compound	space group	functional	result
BaLaMnTe4	P21/m, #11	r²SCAN+rVV10	barium electric field gradient (V_zz) 3.69 ×10²¹ V/m²; EFG asymmetry (Ba) 0.60; unsigned quadrupole coupling constant (QCC) of Ba 21.1 MHz; highest Ba NQR frequency 11.1 MHz; lanthanum electric field gradient (V_zz) 4.09 ×10²¹ V/m²; EFG asymmetry (La) 0.42
Y2Ni4RhGa3	P-4m2, #115	r2SCAN meta-GGA	single-crystal elastic constant C11 155 GPa; single-crystal elastic constant C12 107 GPa; single-crystal elastic constant C13 123 GPa; single-crystal elastic constant C33 174 GPa; single-crystal elastic constant C44 55.5 GPa; single-crystal elastic constant C66 57.6 GPa
V5MoAl2	I4/mmm, #139	r2SCAN meta-GGA	bandwidth of hyperbolic dispersion 0.00 eV; ⟨ε_2^inter⟩ (800–2500 nm) 39
C38H38O4	P-1, #2	r²SCAN+rVV10	energy above the hull (EAH) 144 meV per atom; atomization energy per atom 5.05 eV/atom; mass density 1.31 g/cc
DyMnO3	P63cm	r²SCAN+U	heat of formation -3.07 eV/atom
Tl2Zr(BO3)2	R-3m, #166	r²SCAN+rVV10	Pugh's ratio B/G 2.35; longitudinal sound velocity 4.00 km s⁻¹; v_t 2.09 km s⁻¹; Debye velocity 2.33 km s⁻¹; Debye characteristic temperature 289 K; κ_min 0.78 W m⁻¹ K⁻¹
Pd2PtSn4	R-3m, #166	r2SCAN meta-GGA	CIE 1976 lightness 82; a* coordinate in CIELAB color space -1; b* -2; C* (CIELAB color) 2
Cr2C	Pnma, #62	r2SCAN meta-GGA	DOS at E_F 0.68 per eV per atom
C10H13Cl2NO4	P-1	r²SCAN+rVV10	n(C 2p) per atom summed over filled states 2.6; occupied C 2p band centre relative to the VBM -5.61 eV; n(H 1s) per atom summed over filled states 0.6; occupied H 1s band centre relative to the VBM -5.84 eV; n(O 2p) per atom summed over filled states 4.6; occupied O 2p band centre relative to the VBM -4.29 eV
Rb2Tl2PdO6	C2/m, #12	r2SCAN meta-GGA	single-crystal elastic constant C11 162 GPa; single-crystal elastic constant C12 71.2 GPa; single-crystal elastic constant C13 33.7 GPa; single-crystal elastic constant C22 162 GPa; single-crystal elastic constant C23 30.2 GPa; single-crystal elastic constant C33 102 GPa
SnTe2	P63mc	HSE06 hybrid DFT	calculated energy gap including spin-orbit interaction 0.00 eV
Mg2PdAu6	C2/m	r2SCAN meta-GGA	unscreened plasma energy of the conduction electrons 6.25 eV; minimum principal-axis bare plasma energy ħω_p,min 5.90 eV; localised surface plasmon Q factor (−ε_1/ε_2) for 633 nm light 1.2; solar absorptance of an opaque sample 27 %; light transmittance τ_v of a 10 nm layer 37 %; bandwidth of hyperbolic dispersion 0.00 eV
U4Re7Si6	Im-3m, #229	r2SCAN meta-GGA	Im ε_inter at ħω = 0.5 eV 25; Im ε_inter at ħω = 0.75 eV 36; Im ε_inter at ħω = 1 eV 36; Im ε_inter at ħω = 1.25 eV 39; Im ε_inter at ħω = 1.5 eV 40; Im ε_inter at ħω = 2 eV 32
BaSr2Np3N8	R3m, #160	r2SCAN meta-GGA	electron DOS effective mass 4.2 m_0; effective DOS N_c (T = 300 K) 2.1e+20 cm^-3; energy offset of the next same-spin conduction band 0.00 eV; absolute energy difference between the majority- and minority-spin conduction band edges 0.18 eV; m_h 24 m_0; m_dh* 13 m_0
VFeGa	I4mm, #107	r2SCAN meta-GGA	closest V–Fe contact distance 2.47 angstrom; closest Fe–Ga contact distance 2.58 angstrom
Pd3Te	I-4, #82	r2SCAN meta-GGA	avg. Bader vol. (Pd) 17.0 Å3; avg. Bader vol. (Te) 18.7 Å3